cuprite Cu2O, (111) face, 7.3 Å film; HSEsol; electron affinity: 3.8 eV; vs lab value: Cu2O (cuprite, Pn-3m): electron affinity 3.1 eV (300 K, approximate)
2H-SiC (P63mc), (11-20) surface, 4.6 Å film, hydrogen-capped; GGA-PBEsol; electron affinity: 2.0 eV
Al2PAs (R3m), (11-20) surface, 7.9 Å film; PBE+D3(BJ); electron affinity: 4.1 eV
AgInSe2 (P4/nmm), (100) surface, 7.8 Å film; GGA-PBEsol; electron affinity: 4.9 eV
monoclinic InLuO3 (No. 12), (100) face, 11.7 Å film; GGA-PBE; electron affinity: 4.2 eV
trigonal Al6As3P2Sb (No. 157), (10-10) face, 18.1 Å film; HSE06@PBE; electron affinity: 3.6 eV
monoclinic Mg5O6Zn (No. 12), (100) face, 6.3 Å film; GGA-PBEsol; electron affinity: 2.1 eV
tetragonal HLiO (No. 129), two-dimensional structure, 1 layer; GGA-PBE; electron affinity: 0.8 eV